BMn$_{2}$Rh$_{2}$ [P4/mmm]
functional: DFT (r2SCAN)
calculated density: 8.18 g/cc
decomposition energy ΔE$_{d}$ (compound minus competing phases): 412 meV atom⁻¹
E$_{coh}$ per atom: 4.76 eV atom⁻¹
density of states at the Fermi level: 0.53 per eV per atom

iron diarsenide (FeAs$_{2}$) [Pnnm]
functional: r2SCAN+rVV10
calculated density: 7.66 g/cc
decomposition energy ΔE$_{d}$ (compound minus competing phases): -59 meV atom⁻¹
E$_{coh}$ per atom: 3.85 eV atom⁻¹
experimental value: density = 7.477 g/cm³ (orthorhombic, 300 K)